DFT results

GaAl3N4 [P-43m], neutral N vacancy, 32-atom cell
functional: PBEsol
net μ_spin per cell: 1 μB
maximum local spin moment: 0.150 μB

CoNi3Si8 [Pmmm], Zn substituting for Ni (site 2 of 2), 1 in 6
functional: PBEsol
remark: doubtful: it includes the strain energy of another functional's geometry
substitution energy E_sub: 3.28 eV

BaAl4(100) surface [I4/mmm, tetragonal], film 13.6 angstroms in thickness
functional: PBEsol
mean nearest-neighbour (NN) spacing: 2.825 angstrom
extent of the slab's atomic coordinates along the surface normal: 11.49 angstrom
smallest interatomic separation: 2.630 angstrom

ScIn2Ga3N6 [Cm, monoclinic]
functional: PET-OMat-S (machine-learned potential)
cell volume per atom: 13.6 Å^3/atom

ordered Hf0.5Zr1.5Au3In3 [Fmm2, orthorhombic], neutral vacant In site (Va_In) (next to 6 Au, 1 Hf, 2 In and 3 Zr), 32-atom simulation cell, with respect to the elemental phases
functional: r2SCAN
remark: doubtful: it includes the strain energy of another functional's geometry
E_f: 1.71 eV

CrBr2Cl, atomically thin sheet
functional: PBEsol
mean nearest-neighbour (NN) spacing: 2.404 angstrom
distance between the outermost atomic planes: 2.939 angstrom
unit cell dimension a: 6.126 angstrom
b lattice parameter: 10.77 angstrom
mean interatomic distance between bromine and its 2 nearest neighbouring atoms: 2.475 angstrom
mean interatomic distance between chlorine and its 2 nearest neighbouring atoms: 2.334 angstrom

ordered Na0.75Li0.25CuO [Imm2, orthorhombic]
functional: MACE-MPA-0 (machine-learned potential)
formation enthalpy: -1.11 eV/atom

chalcostibite copper antimony disulfide(100) surface [Pnma, orthorhombic], film 9.0 angstroms in thickness
functional: HSE06
electron affinity (EA): 4.58 eV
experiment: CuSbS2 (Pnma): electron affinity 3.43 eV (XPS)

ordered In0.6Al0.4P(100) surface [I-4m2, tetragonal], film 4.0 angstroms in thickness
functional: r2SCAN
electron affinity (EA): 3.65 eV

MgGeTi2O6 [R3, rhombohedral]
functional: SevenNet-0 (machine-learned potential)
cell volume per atom: 11.3 Å^3/atom

vanadium(III) bromide (VBr3) [R-3, rhombohedral], atomically thin sheet, 1L nanosheet
functional: LDA+U
maximum local spin moment: 2.026 μB

Pt3SSe5 [P3m1, trigonal]
functional: r2SCAN
DOS within ~0.4 eV of E_F: 0.199 states/eV per atom

HfTi2MoN4 [P3m1, trigonal], Nb-on-Hf substitution (Nb_Hf), on 1 of 4 sublattice sites
functional: PBE
DOS within ~0.4 eV of E_F: 0.496 states/eV per atom

Zr2TaC3 [P-3m1], neutral Zr-on-Ta antisite, 24-atom cell
functional: PBEsol
DOS within ~0.4 eV of E_F: 0.228 states/eV per atom

Y2BiO2 [I4/mmm]
functional: LDA
remark: doubtful
DOS within ~0.2 eV of E_F: 0.119 states/eV per atom

RbLaAl2As2 [Pm, monoclinic], Sb-on-As substitution (Sb_As) (3-fold site), on 1 of 8 sublattice sites
functional: PBE
substitution energy E_sub: 0.42 eV